## NaBaHfSbO6 (P42/mmc)
HSE06 hybrid DFT results
magnetic moment: 0.0 μ_B/atom

## CoTi3O7 (P-1)
HSE06 hybrid DFT results
calculated energy gap: 3.0 eV

## Nb2Sb3S4 (P21/m)
r2SCAN+D4 results
calculated energy gap: 0.0 eV

## BaZnSe2 (Pnma)
r2SCAN meta-GGA results
E_f: -1.6 eV/atom